DFT results

When AlGa2As3 [#9] is calculated with PET-OMat-S (machine-learned potential), the formation energy is -0.38 eV per atom.
We ran BLYP on TiHfSi2 [#11] and found that its density of states within about 0.2 eV of the Fermi level is 0.268 states/eV per atom.
We ran PBEsol on Zn2BeSSe2 [#156] and found that its elastic constant C13 is 43.03 GPa, its elastic constant C33 is 147.5 GPa, its elastic constant C44 is 30.55 GPa, its Poisson's ratio (Hill average) is 0.298, its longitudinal speed of sound in a polycrystal is 5.012 km/s and its transverse speed of sound in a polycrystal is 2.689 km/s.
When CsCl-type LaAg [Pm-3m] is calculated with WC, the calculated band gap is 0.00 eV. In experiments on it, the band gap is 0 eV (a metal, no gap).